Sr5MgIn4, (110) film, about 9 Å thick, with Al for the outermost In by DFT-PBEsol -> N(E) within ~0.2 eV of EF 0.841 states/eV per atom
KClF2 (space group R-3m), (11-20) surface, slab thickness = 8.6 Å by DFT (LDA) (remark: doubtful: it includes the strain energy of another functional's geometry) -> surface energy σ 0.18 J/m^2
La3Cu (space group Pnma), (100) surface, 10.5 Å film by HISS -> vacuum work function 2.93 eV
Nb2CSe2, point defect P_C in a sheet, sublattice concentration 1/9 by DFT-PBEsol -> vacuum work function 5.01 eV
HfSHBr, point defect Nb_Hf in a sheet, sublattice concentration 1/9 by DFT-r2SCAN -> net spin magnetic moment per cell 1 μB, maximum spin magnetic moment on a single atom 0.692 μB
Ti4RhAg intermetallic, (110)-oriented film, ~8 Å thick, outermost Rh replaced by Ir by DFT-r2SCAN (remark: doubtful) -> vacuum work function 4.03 eV
wurtzite MgSe (space group P6_3mc) by N12-SX -> theoretical maximum gap around the Fermi energy 3.912 eV, theoretical energy gap between occupied and unoccupied states 3.912 eV [measured: MgSe (zincblende, F-43m): band gap 4.0 eV]
magnesium chromium phosphide MgCr6P4 (space group P-6m2), point defect Cr_P^{×} (9-fold site), cell size N_atoms = 33 by DFT-r2SCAN (remark: doubtful) -> N(E) within ~0.4 eV of EF 0.712 states/eV per atom, spin polarization near the Fermi level 15.96 %, net spin magnetic moment per cell 20.7 μB, maximum spin magnetic moment on a single atom 1.565 μB
In4AlPAs4 (space group I-4m2) by DFT-HSE06 -> formation enthalpy -0.40 eV/atom
V2MoPd intermetallic, (110)-oriented film, ~11 Å thick, outermost Pd replaced by Ni by DFT-PBEsol -> N(E) within ~0.2 eV of EF 1.112 states/eV per atom
Al6C3N2 (space group R-3m), point defect Cu_Al (next to 3 C), 4.17% Cu doping by DFT-r2SCAN (remark: doubtful: the moment doesn't fit the electron count, so bands are partly filled on this k-mesh) -> net spin magnetic moment per cell 0.875 μB, maximum spin magnetic moment on a single atom 0.196 μB
Pd2AuSn4 intermetallic (space group C2/m) by SG4 -> N(E) within ~0.2 eV of EF 0.371 states/eV per atom
YSc2Zn intermetallic (space group P4/mmm), point defect Ga_Zn, sublattice concentration 1/8 by DFT-r2SCAN -> lattice parameter along the a axis 3.352 Å, c 8.479 Å, mean dopant–neighbour distance over the 8 closest atoms 2.895 Å, ΔV/V (per-atom volumes) -0.017 %
yttrium palladium germanide Y2PdGe (space group Amm2), (110) surface, slab thickness = 11.5 Å by DFT-HSE06 -> theoretical band-gap energy 0.00 eV
mercury bromide HgBr2 (space group P-3m1), freestanding sheet, 1-layer slab by r2SCAN+rVV10 -> electron affinity (EA) 4.77 eV
BaCa2Mg2Sn2 intermetallic (space group R-3m), (10-11) surface, slab thickness = 13.0 Å by DFT-r2SCAN -> vacuum work function 3.47 eV
tantalum zinc nitride Ta3Zn2N (space group P4_132), point defect Zr_Ta, sublattice concentration 1/12 by AM05 -> theoretical energy gap between occupied and unoccupied states 0.000 eV
SiC (space group P3m1), B substituting for C (site 5 of 5), 1 in 20 by GFN1-xTB (tight binding) -> theoretical maximum gap around the Fermi energy 1.637 eV, theoretical energy gap between occupied and unoccupied states 0.000 eV [measured: undoped SiC (phase not stated): band gap 3.26 eV]
ScPt2In (space group P4/mmm), (110) surface, 12.1 Å film by DFT-r2SCAN -> mean nearest-neighbor separation 2.772 Å, distance between the top and bottom atomic planes of the slab 10.24 Å, minimum distance between any two atoms 2.695 Å
Ca2CuO3 (space group Immm) by r2SCAN+D3(BJ) -> N(E) within ~0.4 eV of EF 0.122 states/eV per atom
copper palladium bismuth selenide CuPdBiSe3 (space group P2_12_12_1), (001) surface, slab thickness = 6.7 Å by DFT-PBEsol -> electron affinity (EA) 4.70 eV
Cu3AgGe4P4S4 (space group R3m) by PET-MAD-S 1.6 (machine-learned potential) -> θD from elastic constants 332.3 K
TiAg3Zn12 intermetallic (space group P4/mmm), point defect Ti_Zn^{×} (site 5 of 5), relative to the pure elements, supercell of 32 atoms by DFT-r2SCAN -> energy of formation 0.22 eV
ordered Ba0.5Sr0.5, (10-10)-oriented film, ~11 Å thick, outermost Ba replaced by Cs by rMS-RPBEl -> theoretical band-gap energy 0.00 eV